{"compound": "am-InGaZnO4", "system": "hydroxyl's O at interstitial H (charge +1)", "method": "r2SCAN with half a core hole", "remark": "such values missed their lab check; a learned potential made the glass; some sites aren't minima in HSE06; some sites include a lasting rearrangement of the glass", "average O K-edge NEXAFS onset energy (12 sites each bonded to 1 In and 2 Zn, 0.25 Mb cross-section criterion, 1 eV broadening, aligned using the experimental ZnO peak) [eV]": 533.74, "O K-edge NEXAFS centroid position (528 to 548 eV, broadened by 1 eV, energy axis calibrated on the experimental ZnO peak, mean of 66 absorbing sites) [eV]": 540.14, "O K-edge absorption centroid (528–548 eV, 1 eV broadening, calibrated to the measured ZnO peak, minimum over 66 sites) [eV]": 539.52, "centroid energy Ec of the O K-edge X-ray absorption spectrum (integration window 528–548 eV, 1 eV broadening, measured ZnO peak as energy calibrant, largest value for 66 sites) [eV]": 540.71, "1σ scatter in the centre of gravity of the oxygen K-edge absorption among 66 sites [eV]": 0.25}
{"compound": "amorphous In-Ga-Zn oxide (In:Ga:Zn = 1:4:1)", "system": "O atom (neighbours Ga at 1.86 Å (which has 4 O), Ga at 1.87 Å (4 O), In at 2.18 Å (5 O)), defect-free, quenched sample 3, 1 eV broadening, energy scale calibrated to ZnO's measured peak", "method": "r2SCAN with half a core hole", "remark": "such values missed their lab check; a learned potential made the glass", "O K-edge absorption threshold (taken at a cross-section of 0.25 Mb) [eV]": 532.81, "O K-edge XAS intensity-weighted average energy (IWAE, 528–548 eV) [eV]": 539.14, "energy of the 1st of 3 peaks in the oxygen K-edge X-ray absorption spectrum [eV]": 536.4, "energy of the 2nd of 3 peaks in the O K-edge XANES [eV]": 538.4, "O K-edge XAS peak energy E_peak (3rd of 3) [eV]": 546.9}
{"compound": "amorphous ternary oxide containing indium and gallium in a mole ratio of 1 to 2", "system": "O atom (neighbours Ga at 1.85 Å (which has 4 O), Ga at 1.93 Å (5 O), Ga at 1.93 Å (5 O); 3.09 Å from the defect) at an O vacancy (charge 0; the missing O was bonded to 3 Ga; nearest metals Ga at 1.6 Å, Ga at 1.7 Å, Ga at 2.3 Å, Ga at 2.9 Å and Ga at 3.1 Å), convolved with a 1 eV broadening function, energies calibrated on the observed peak of ZnO", "method": "r2SCAN with half a core hole", "remark": "such values missed their lab check; a learned potential made the glass", "O K-edge absorption threshold (taken at a cross-section of 0.25 Mb) [eV]": 532.32, "O K-edge XAS intensity-weighted average energy (IWAE, 528–548 eV) [eV]": 539.50, "energy of the 1st of 4 peaks in the oxygen K-edge X-ray absorption spectrum [eV]": 534.9, "energy of the 2nd of 4 peaks in the O K-edge XANES [eV]": 537.3, "O K-edge XAS peak energy E_peak (3rd of 4) [eV]": 541.5, "location of the 4th of 4 maxima in the O K-edge absorption cross-section [eV]": 545.5}
{"compound": "amorphous Ga-Zn oxide (Ga:Zn = 2:1)", "system": "O atom (neighbours Ga at 1.86 Å (which has 4 O), Zn at 1.99 Å (4 O), Zn at 2.00 Å (4 O), Zn at 2.09 Å (4 O)), defect-free, quenched sample 1, 1 eV broadening, energy scale calibrated to ZnO's measured peak", "method": "r2SCAN with half a core hole", "remark": "such values missed their lab check; a learned potential made the glass", "O K-edge absorption threshold (taken at a cross-section of 0.25 Mb) [eV]": 532.76, "O K-edge XAS intensity-weighted average energy (IWAE, 528–548 eV) [eV]": 538.92, "energy of the 1st of 3 peaks in the oxygen K-edge X-ray absorption spectrum [eV]": 535.5, "energy of the 2nd of 3 peaks in the O K-edge XANES [eV]": 538.2, "O K-edge XAS peak energy E_peak (3rd of 3) [eV]": 544.5}
{"compound": "amorphous In-Ga oxide (In:Ga = 1:5)", "system": "O atom (neighbours Ga at 1.79 Å (which has 4 O), Ga at 1.82 Å (4 O); 3.7 Å from the defect) at an O vacancy (charge +2; the missing O was bonded to 4 Ga; nearest metals Ga at 2.2 Å, Ga at 2.2 Å, Ga at 2.5 Å, Ga at 2.7 Å and Ga at 3.5 Å), 1 eV broadening, energy scale calibrated to ZnO's measured peak", "method": "r2SCAN with a full core hole", "remark": "such values missed their lab check; a learned potential made the glass", "O K-edge absorption threshold (taken at a cross-section of 0.25 Mb) [eV]": 531.67, "O K-edge XAS intensity-weighted average energy (IWAE, 528–548 eV) [eV]": 538.37, "energy of the 1st of 4 peaks in the oxygen K-edge X-ray absorption spectrum [eV]": 534.9, "energy of the 2nd of 4 peaks in the O K-edge XANES [eV]": 538.8, "O K-edge XAS peak energy E_peak (3rd of 4) [eV]": 543.1, "location of the 4th of 4 maxima in the O K-edge absorption cross-section [eV]": 546.6}
{"compound": "amorphous ternary oxide containing indium and gallium in a mole ratio of 2 to 1", "system": "O atom (of those within 4 Å) whose 1s level changes most at an O vacancy (charge +2)", "method": "LAK with a full core hole on r2SCAN geometries", "remark": "such values missed their lab check; a learned potential made the glass; some sites aren't minima in HSE06; some sites include a lasting rearrangement of the glass", "5-site average of the K-shell photoabsorption threshold Eth of O in 3-fold In coordination (0.25 Mb crossing, 1 eV smearing, calibrated to the experimental ZnO peak position) [eV]": 531.23, "average O K-edge NEXAFS onset energy (6 sites each bonded to 3 In and 1 Ga, 0.25 Mb cross-section criterion, 1 eV broadening, aligned using the experimental ZnO peak) [eV]": 531.53, "average O K-edge NEXAFS onset energy (4 sites each bonded to 1 In and 2 Ga, 0.25 Mb cross-section criterion, 1 eV broadening, aligned using the experimental ZnO peak) [eV]": 532.22, "O K-edge NEXAFS centroid position (528 to 548 eV, broadened by 1 eV, energy axis calibrated on the experimental ZnO peak, mean of 35 absorbing sites) [eV]": 538.46, "O K-edge absorption centroid (528–548 eV, 1 eV broadening, calibrated to the measured ZnO peak, minimum over 35 sites) [eV]": 537.91, "centroid energy Ec of the O K-edge X-ray absorption spectrum (integration window 528–548 eV, 1 eV broadening, measured ZnO peak as energy calibrant, largest value for 35 sites) [eV]": 538.96}
{"compound": "amorphous ternary oxide containing gallium and zinc in a mole ratio of 1 to 5", "system": "random O atom, defect-free", "method": "r2SCAN with half a core hole", "remark": "such values missed their lab check; a learned potential made the glass", "average O K-edge NEXAFS onset energy (22 sites each bonded to 1 Ga and 3 Zn, 0.25 Mb cross-section criterion, 1 eV broadening, aligned using the experimental ZnO peak) [eV]": 532.34, "24-site average of the K-shell photoabsorption threshold Eth of O in 4-fold Zn coordination (0.25 Mb crossing, 1 eV smearing, calibrated to the experimental ZnO peak position) [eV]": 531.95, "O K-edge NEXAFS centroid position (528 to 548 eV, broadened by 1 eV, energy axis calibrated on the experimental ZnO peak, mean of 56 absorbing sites) [eV]": 538.92, "O K-edge absorption centroid (528–548 eV, 1 eV broadening, calibrated to the measured ZnO peak, minimum over 56 sites) [eV]": 538.36, "centroid energy Ec of the O K-edge X-ray absorption spectrum (integration window 528–548 eV, 1 eV broadening, measured ZnO peak as energy calibrant, largest value for 56 sites) [eV]": 539.50, "1σ scatter in the centre of gravity of the oxygen K-edge absorption among 56 sites [eV]": 0.26}
{"compound": "amorphous ternary oxide containing indium and zinc in a mole ratio of 5 to 1", "system": "O atom (neighbours Zn at 1.99 Å (which has 4 O), In at 2.10 Å (5 O), In at 2.20 Å (5 O), In at 2.38 Å (5 O); 3.97 Å from the defect) at an O vacancy (charge +2; the missing O was bonded to 4 In; nearest metals In at 2.2 Å, In at 2.2 Å, In at 2.4 Å, In at 2.4 Å and In at 3.0 Å), convolved with a 1 eV broadening function, energies calibrated on the observed peak of ZnO", "method": "r2SCAN with half a core hole", "remark": "such values missed their lab check; a learned potential made the glass", "O K-edge absorption threshold (taken at a cross-section of 0.25 Mb) [eV]": 531.31, "O K-edge XAS intensity-weighted average energy (IWAE, 528–548 eV) [eV]": 538.24, "energy of the 1st of 2 peaks in the oxygen K-edge X-ray absorption spectrum [eV]": 533.8, "energy of the 2nd of 2 peaks in the O K-edge XANES [eV]": 538.1}